First-principles data

Task: estimate the r²SCAN result for orthorhombic Cs3Li2I5 [Imm2].
Answer: static dielectric constant 7.1

Task: estimate the GGA-PBEsol result for rhombohedral Na2CaGeCl6 [R3] (-2.25% (0001) biaxial strain, out-of-plane dimension fixed) (remark: without LO-TO splitting).
Answer: ω_max(Γ) 251 cm^-1

Q: What does r²SCAN give for Y2SSe2 [Immm] (+1.5% biaxial strain in the (100) plane)?
A: The distance from yttrium to the furthest atom in its first coordination sphere is 2.898 Å and the out-of-plane strain ε⊥ for the (100) orientation is -0.495 %.

Task: estimate the MACE-MPA-0 (machine-learned potential) result for orthorhombic Ag3Si [Cmmm].
Answer: K0 82 GPa

Q: What does r²SCAN give for YNi2Ge2 [I4/mmm]?
A: The density of states within about 0.2 eV of the Fermi energy is 0.634 states/eV per atom, the direction-averaged Drude plasma frequency is 4.862 eV, the free-carrier plasma energy in the ab plane is 4.432 eV, the Drude plasma frequency for light polarized along c is 5.625 eV, the directionally averaged resistivity–mean free path product is 11.43 10⁻¹⁶ Ω m² and the product of resistivity and electron mean free path in the ab plane is 12.48 10⁻¹⁶ Ω m².

Task: estimate the HSE06 result for rhombohedral Ba2Ni2In [R-3m] (P = 2 GPa).
Answer: volume 31.0 Å³/atom

Task: estimate the PET-OMat-S+D3(BJ) (machine-learned potential) result for orthorhombic Na4Ag2BrCl5 [Cmmm].
Answer: modulus of rigidity (Hill average) 14.07 GPa, isotropic Young's modulus in the Voigt–Reuss–Hill (VRH) scheme 36.93 GPa, highest Γ-point phonon frequency of the simulation cell 197.4 cm^-1, formation energy referenced to the I4/mmm phases of Na2AgCl3 and Na2AgBr3 -5.464 meV per atom, polycrystalline Poisson's ratio ν (Hill average) 0.313 and polycrystalline longitudinal sound velocity 3.807 km/s

Task: estimate the r2SCAN+D3(BJ) result for Hf2SnS3Se3 [P3m1] (+1.5% biaxial strain in the (0001) plane).
Answer: calculated band gap 0.67 eV

Task: estimate the vdW-DF3-opt2 result for rhombohedral Cd6SeTe5 [R3].
Answer: hole effective mass (harmonic mean over directions) 0.149 mₑ

Q: What does r²SCAN give for trigonal InGaAl2N4 [P3m1] (remark: without LO-TO splitting)?
A: The ω_max(Γ) is 806 cm^-1.

Task: estimate the r2SCAN+D3(BJ) result for Ca2LaLu [P4mm].
Answer: density of states within about 0.2 eV of the Fermi energy 1.185 states/eV per atom and average Fermi velocity 1.678 10⁵ m/s

Q: What does vdW-DF2 give for monoclinic Mg3Zn2S3Se2 [Cm]?
A: The formation energy referenced to the Cm phases of Zn5S3Se2 and Mg5S3Se2 is 17.59 meV per atom.

Task: estimate the GGA-PBEsol result for AgMn2AlO4 [I-42m] (remark: not the ground state).
Answer: density of states within about 0.4 eV of the Fermi energy 0.350 states/eV per atom, spin polarization P close to the Fermi level 97.36 %, modulus of rigidity (Hill average) 14.75 GPa, isotropic Young's modulus in the Voigt–Reuss–Hill (VRH) scheme 42.61 GPa, c11 148.6 GPa and c12 143.3 GPa

Q: What does PBEsol+DMFT give for rhombohedral SrCaRh3Mg [R3m]?
A: The maximum dynamically screened moment of a d shell in the paramagnetic state is 0.101 μ_B, the largest equal-time local magnetic moment of any d shell is 1.058 μ_B and the effective mass enhancement is 1.200.

Q: What does GGA-PBEsol give for trigonal TaNb5S6 [P-31m] (under biaxial strain of +2% in the (0001) plane)?
A: The density of states within about 0.4 eV of the Fermi energy is 0.609 states/eV per atom and the average of the two in-plane principal stresses (tension taken as positive) is 5.843 GPa.

Q: What does r2SCAN+rVV10 give for orthorhombic Ba2PtO4 [Pbam]?
A: The ΔHf is -1.98 eV atom⁻¹.